Simulation summary

At the r2SCAN+rVV10 level, the etch step (*GeH)(*Si)2Si(OH) + H2O(g) → (*GeH)(*Si)Si(OH)2 + *SiH (H2O breaking the Si-Si back bond) on Si₀.₅Ge₀.₅(100)-2×1 with one H saturating the dangling bond of each dimer atom (central Si, starting bonds to O/Si/Si/Ge = 1.66/2.35/2.36/2.47 Å, dissociation of the 2.36 Å bond, 1.22 nm² per cell) (remark: its k-points omit Γ, so the gap may be too wide; one random arrangement of the alloy) shows an E_HOMO (slab, before reaction, vs. vacuum) of -4.98 eV and an E_LUMO (slab, before reaction, vs. vacuum) of -3.36 eV. At the RPBE level, bulk diffusion of Si in Al (remark: the same calculation in r2SCAN missed its lab check) shows an energy of substitutional Si above the most favourable Si configuration there of 0.00 eV and an energy of the Si–vacancy pair on the Al lattice sites above the Si ground-state configuration there of 0.59 eV. At the r2SCAN+rVV10 level, a 5-atom Nb cluster on monolayer 1T-HfS2 (lowest flat-lying form) shows a minimum Nb–Nb distance within the cluster of 2.67 angstrom, a d_min to surface S of 2.33 angstrom, a cluster net charge from Bader analysis of 3.47 e, a net Hirshfeld spin moment of the cluster of 0.6 μ_B and an adhesion energy of the cluster to the support, without cluster relaxation energy (positive = attractive) of 12.27 eV. According to harmonic transition-state theory on rev-vdW-DF2, the reaction Ru(chd)(CO)3* → Ru(cyclo[CH2CHCHCHCHCH])(CO)3* + H* on Ru(10-15) precovered with 5.9 O per nm² (1.69 nm² cell, chd: 1,3-cyclohexadiene) (remark: this method missed its lab check on clean surfaces' barriers; a ligand is bound by another atom than usual; the layer rearranges into a higher form than its reference, and a lower one may exist; an adsorbed state may be short-lived; the search may have missed a lower arrangement of the layer; may be too fast, as any rise to the separated fragments isn't counted) has a decadic logarithm of the forward rate coefficient in s⁻¹ at 200 °C of 2.3, a decadic logarithm of the forward rate coefficient in s⁻¹ at 300 °C of 4.3 and a decadic logarithm of the forward rate coefficient in s⁻¹ at 400 °C of 5.6. According to RPBE, a V_Ni-In_Ni pair in Ni [Fm3̄m, cubic] (most stable configuration on the diffusion path) (remark: this method missed its lab check) has a V_rel of 5.1 Å³. At the r2SCAN+rVV10 level, zinc and tungsten co-doped Hf₀.₅Zr₀.₅O₂, antipolar orthorhombic phase (Pbca), at 3.12% and 3.12% of cation sites, respectively (zero external stress, random alloy modelled by one Hf₁₅Zr₁₅ZnWO₆₄ SQS) shows a cell volume per cation of 33.10 Å³. According to BEEF-vdW on rescaled rev-vdW-DF2 geometries, outward O diffusion at ScSi(010) (Sc-terminated) (c < a < b setting, O coverage 1.7 nm⁻², lowest-energy subsurface site (depth ≤ 2.15 Å) → lowest-energy surface site) (remark: not checked against measurements; run without spin, though it may be magnetic) has an overall ΔE‡ (no ZPE correction) of 1.34 eV. At the ωB97M-V//ωB97X-D3(BJ) level, the gas-phase ion-pair formation e⁻ + Y(NH2)(NMe2)2 → Y(NH2)(NMe2)⁺ + NMe2⁻ + e⁻ (remark: not checked against measurements) shows a thermodynamic energy threshold E_thr at 0 K of 8.38 eV. According to ωB97M-V/SMD//B3LYP-D4, the second intermediate in the aqueous cleavage of the Si-Si bond of Si(OSiH3)(SiH3)2-SiH3 (a cluster model of silicon under its native oxide) by HF2⁻ (3 further explicit waters, etchant at 1 mol/L, associative path; at this point: with the bond broken and a new group on the center) has a Si-Si WBO (bond to leaving group) of 0.03, an IAO charge on the central Si atom of 1.08 e, a net atomic charge of the leaving Si from IAO population analysis of -0.24 e and a WBI of the newly formed Si–F bond of 0.58. At the r2SCAN+rVV10//rev-vdW-DF2 level, the reaction RuCp2* → Ru(cyclo[CCHCHCHCH])(Cp)* + H* on Al-terminated RuAl(100) precovered with 14.9 Al per nm² (1.61 nm² surface supercell) (remark: the same calculation in rev-vdW-DF2 missed its lab check on clean surfaces' barriers; the layer is metastable; DFT didn't follow the whole path; it binds differently on the clean surface) shows a change in transition-state energy from the clean surface, with both energies relative to the gas of -0.20 eV. At the r2SCAN+rVV10//rev-vdW-DF2 level, SiHCl3 adsorbed on Si-terminated tetragonal MoSi2(112) precovered with 4.0 N(CH3)2 per nm² (1.24 nm² cell) (remark: the same calculation in rev-vdW-DF2 missed its lab check on clean surfaces) shows an E_ads (negative if bound) of -0.34 eV and a shift in adsorption energy vs. the clean surface (positive if weaker) of 0.07 eV. At the r2SCAN meta-GGA level, a Zn atom (bonded to 4 O; 3.14 Å from the defect) at an O vacancy holding two H (charge 0; as two H on metals; the missing O was bonded to 4 Zn; nearest metals Zn at 1.7 Å, Zn at 2.0 Å, Zn at 2.5 Å, Zn at 3.1 Å and Zn at 3.4 Å) in amorphous ternary oxide containing indium and zinc in a mole ratio of 1 to 3 (remark: not checked against measurements; a learned potential made the glass; includes a lasting rearrangement of the glass; with the core hole its sign may differ) shows an initial-state Zn 1s binding energy relative to the average for zinc in the defect-free film of 0.58 eV and an initial-state ΔBE(Zn 1s) vs. the same atom without the defect of 0.27 eV. At the HSE06 hybrid DFT level, a V_Y-Zr_Y pair in cubic Y₂O₃ [Ia3̄, cubic] (charge -1, spin 1/2, on the Y site with 6 O at a mean 2.28 Å and the Y site with 6 O at a mean 2.28 Å, about C1 symmetry, nucleus: Zr with 6 O at 1.98 to 2.28 Å, part of the defect, 5.71 Å from the atom with the most spin) (remark: this charge is never the stable one; the isotropic part lacks core polarization) shows an anisotropic component (A∥ − A_iso)/2 of the ⁹¹Zr hyperfine tensor of -0.04 MHz. According to ωB97M-V/SMD//B3LYP-D4, hydrolytic cleavage of the Ge–O bond in a Ge(OH)₃-OSiH₃ cluster representing the oxide of SiGe in water (1 extra explicit H2O, pure water with no added etchant, stepwise via adduct) (remark: this method missed its lab check; the change with temperature is unreliable) has a largest free energy barrier at 80 °C measured from the reactants or any preceding minimum of 89.2 kJ/mol, a log10 of the reaction rate per bond in 1/s from the Eyring equation for pure water at 80 °C of -0.3, a largest free energy barrier at 160 °C measured from the reactants or any preceding minimum of 103.9 kJ/mol and a log10 of the reaction rate per bond in 1/s from the Eyring equation for pure water at 160 °C of 0.4. At the HSE06 on r2SCAN geometries level, an O atom (bonded to 4 In at 2.12 to 2.63 Å) in amorphous ternary oxide containing indium and zinc in a mole ratio of 5 to 1 (pristine structure from quench run 4) (remark: such values missed their lab check; a learned potential made the glass) shows a ¹⁷O C_Q of 3.38 MHz. At the HISS level, a Pd_Ti center in rutile TiO₂ (overall spin moment 1 μB when the defect charge is -1, 2 μB when it is -2) (remark: depends on the cell's size; the host also self-traps holes; such barriers missed their lab check, and real ones can be far lower) shows a Marcus hole-capture barrier, q = -2 of 0.22 eV.